Simulation summary

formula & space group & theory & formation energy [eV per atom] \\
\hline
In2SSnTe2 & P3m1 & PET-MAD-S 1.6 (machine-learned potential) & -0.4 \\